First-principles data

| compound | symmetry | system | theory | remark | result |
|---|---|---|---|---|---|
| dhcp Pd | P63/mmc | (10-10) surface, 7.1 Å film | DFT (PBEsol) | - | average DOS within approximately ±0.2 eV of the Fermi level 2.361 states/eV per atom |
| L12 Pd3Fe | - | (111) facet, 4.5-Å-thick slab | DFT (PBE) | doubtful | average DOS within approximately ±0.2 eV of the Fermi level 1.055 states/eV per atom |
| BeNi | - | thin film exposing the (110) face, ca. 11 Å thick, outermost beryllium exchanged for zinc | PBE+SOC | - | average DOS within approximately ±0.2 eV of the Fermi level 0.305 states/eV per atom |
| tantalum nitride (TaN) | #189 | (10-10) facet, 7.5-Å-thick slab | AM05 | doubtful: the k-mesh, or the interpolation on it, may be too coarse | average DOS within approximately ±0.2 eV of the Fermi level 0.375 states/eV per atom |
| TaMoC2 | #187 | (11-20) facet, 5.9-Å-thick slab | DFT (r2SCAN) | - | average DOS within approximately ±0.2 eV of the Fermi level 0.663 states/eV per atom |
| titanium aluminide (TiAl) | #129 | (100) facet, 7.0-Å-thick slab | vdW-DF-cx | - | average DOS within approximately ±0.2 eV of the Fermi level 0.894 states/eV per atom |
| AgIn2 | - | thin film exposing the (101) face, thickness: approx. 9 Å | PBE+D3(BJ) | doubtful | average DOS within approximately ±0.2 eV of the Fermi level 0.390 states/eV per atom |
| Fe4Ni | #69 | (010) facet, 3.9-Å-thick slab | DFT (PBEsol) | - | average DOS within approximately ±0.2 eV of the Fermi level 1.211 states/eV per atom; degree of spin polarisation around EF -59.13 %; maximum local spin moment 2.674 μB |
| anti-rutile dititanium nitride | - | - | DFT (LDA) | - | average DOS within approximately ±0.2 eV of the Fermi level 0.475 states/eV per atom |
| AgCuAl | #12 | (100) facet, 19.7-Å-thick slab | DFT (PBEsol) | - | average DOS within approximately ±0.2 eV of the Fermi level 0.308 states/eV per atom |
| SrScSi4 | I-4m2 | (100) surface, 8.4 Å film | DFT (LDA) | doubtful | average DOS within approximately ±0.2 eV of the Fermi level 0.439 states/eV per atom |
| SnSi4C3Ge2 | #119 | (100) facet, 6.9-Å-thick slab | DFT (r2SCAN) | - | average DOS within approximately ±0.2 eV of the Fermi level 0.209 states/eV per atom |